DFT results

[r2SCAN+rVV10 shifted to the HSE06 gap] cesium cerium bismuth sulfide (Cs2CeBi2S6) in #12: refractive index along c* at a wavelength of 589 nm = 2.39, refractive index na at 589 nm = 2.80, refractive index n along [010] at λ = 589 nm = 2.82
[r2SCAN] VRh3Zn2 in P4/mmm: cell volume per atom = 13.4 A^3/atom
[r2SCAN] Ba4GdPd3O12 in C2/m: ⟨q_Bader⟩(Ba) = 1.62 e, ⟨q_Bader⟩(Gd) = 2.11 e, ⟨q_Bader⟩(Pd) = 1.48 e, ⟨q_Bader⟩(O) = -1.08 e
[r2SCAN] yttrium hafnium phosphide (Y3HfP4) in #65: unscreened intraband plasma energy = 4.17 eV, lowest plasmon energy = 1.07 eV, optical transparency window width ΔE above the plasmon = 0.00 eV, solar energy absorption of an opaque layer = 60 %, luminous transmittance T_lum for a 10 nm thin film = 40 %, hyperbolic window width = 0.00 eV
[r2SCAN] Ca2La3NpN6 in P-1: density of states at the Fermi level with spin-orbit coupling = 0.018 per eV per atom
[r2SCAN] V6NiIr5 intermetallic in #10: electronic density of states at the Fermi level N(EF) = 0.78 per eV per atom
[r2SCAN shifted to the HSE06 gap + SOC] Na3BiO(OH)4·2H2O in #2: optical absorption edge at 1 μm⁻¹ (direct transitions only) = 5.14 eV, calculated onset energy in excess of the band gap Eg = 0.07 eV, optical absorption edge at 10 μm⁻¹ (direct transitions only) = 5.21 eV, 589 nm absorption coefficient due to k-conserving transitions = 0.00 per μm, ideal solar conversion efficiency of a 0.5 micron thick PV cell without phonon-assisted absorption = 0.0 %
[r2SCAN+rVV10] copper cadmium iodide (Cu2CdI4) in #111: CBM effective mass = 0.26 m_0
[r2SCAN] RbK3As2O5 in Cm: number of electrons in occupied 4p states per Rb atom = 6.0, barycentre of the filled part of the Rb 4p band referenced to the valence band edge Ev = -10.17 eV, number of electrons in occupied 3p states per K atom = 6.0, barycentre of the filled part of the K 3p band referenced to the valence band edge Ev = -12.82 eV, number of electrons in occupied 4s states per As atom = 1.2, barycentre of the filled part of the As 4s band referenced to the valence band edge Ev = -7.20 eV
[r2SCAN+rVV10] cesium copper sulfide (CsCuS4) in #19: formation energy from the elements = -0.55 eV atom⁻¹
[r2SCAN+U] barium zirconium vanadium oxide (Ba3Zr2VO9) in #12: mean-field ordering temperature = 24 K, Weiss temperature = -26 K
[r2SCAN] BaLa3(BO3)4 in #155: number of electrons in occupied 2p states per B atom = 1.0, occupied B 2p band center relative to the Fermi level = -3.95 eV, number of electrons in occupied 2p states per O atom = 4.8, occupied O 2p band center relative to the Fermi level = -2.39 eV